HSE predicts that an yttrium atom occupying a calcium lattice site in PbFCl-type CaHCl (site fraction 1/8) has a theoretical largest spacing between adjacent energy levels near the Fermi level of 4.094 eV, a theoretical occupied-unoccupied gap of 0.712 eV, a cell spin magnetic moment of 1 Bohr magnetons and a largest single-site spin moment (m_max) of 0.240 Bohr magnetons. DFT-LDA predicts that a (100) slab of Cd1 K2 S4 Sn1 (space group I4̄) (14.5 Å thick layer) has a conduction band minimum below the vacuum level of 3.8 eV.